amorphous gallium zinc oxide with an atomic Ga:Zn ratio of 1:1, O atom (bonded to 1 Ga and 2 Zn; 3.76 Å from the defect) at an O vacancy (charge 0; the missing O was bonded to 1 Ga and 3 Zn; nearest metals Zn at 1.4 Å, Zn at 1.8 Å, Zn at 2.1 Å, Ga at 2.2 Å and Ga at 3.5 Å); HSE06 on r²SCAN geometries (remark: such values missed their lab check; a learned potential made the glass); ¹⁷O quadrupole coupling constant (C_Q) 5.25 MHz